DFT results

PBEsol predicts that cubic Li8S3O (Pm-3m) has a static dielectric constant ε0 of 10.5.
PBEsol gives Te4S5 (P1) (remark: doubtful) a static dielectric constant ε0 of 24.0.
PBEsol gives InF3 (R-3c) a static dielectric constant ε0 of 6.3.
PBE gives monoclinic TiSi2O6 (C2) a static dielectric constant ε0 of 5.5.
PBE predicts that tetragonal ordered BeSe0.5S0.5 (P-4m2) has a static dielectric constant ε0 of 7.6.
LDA gives orthorhombic IrSbS (Pmn2_1) (remark: doubtful) a static dielectric constant ε0 of 20.6.
PBE predicts that LiNbO3-type MgSiO3 has a static dielectric constant ε0 of 14.5. As measured, MgSiO3 (phase not stated) has a static permittivity of 6 (ceramic, at 1 MHz).
PBEsol predicts that tetragonal Cd4S2TeSe (I-42m) (remark: doubtful) has a static dielectric constant ε0 of 11.7.
PBEsol gives rhombohedral Mg2Pt3O8 (R-3m) a static dielectric constant ε0 of 9.7.
PBEsol predicts that cristobalite-type BPO4 (I-4) has a static dielectric constant ε0 of 4.9.
PBEsol predicts that cubic Ag3NbS4 (P-43m) has a static dielectric constant ε0 of 5.6.
PBEsol gives Cs2AgBiBr6 (Fm-3m) a static dielectric constant ε0 of 15.0.
PBEsol predicts that orthorhombic ordered Ge0.5Si0.5O2 (C222_1) has a static dielectric constant ε0 of 4.9.
PBE predicts that trigonal HfSiC2 (P3m1) has a static dielectric constant ε0 of 17.7.
PBEsol predicts that Ti2N2O (Cmc21) has a static dielectric constant ε0 of 11.7.
PBEsol predicts that tetragonal Ga4P2SbAs (I-4) (remark: doubtful) has a static dielectric constant ε0 of 15.4.
PBE predicts that BaSrF2Cl2 (Imma) has a static dielectric constant ε0 of 11.9.
PBEsol gives defect chalcopyrite CdGa2Se4 (I-4) a static dielectric constant ε0 of 11.0. In experiments on CdGa2Se4 (I-4), the static permittivity is 8.2 (along c).
PBEsol predicts that Na3Li3CdBr8 (C2/m) has a static dielectric constant ε0 of 19.3.
PBEsol gives cubic Cs2PtF6 (Fm-3m) a static dielectric constant ε0 of 5.8.
PBE predicts that monoclinic Sn2SiGeO8 (Pm) (remark: doubtful) has a static dielectric constant ε0 of 14.8.
r²SCAN gives LiC (Immm) a static dielectric constant ε0 of 6.1.
PBE predicts that tetragonal Ba3SrF4Cl4 (I4mm) has a static dielectric constant ε0 of 10.8.
PBEsol gives orthorhombic NaMgSb (Cmc2_1) (remark: doubtful) a static dielectric constant ε0 of 12.8.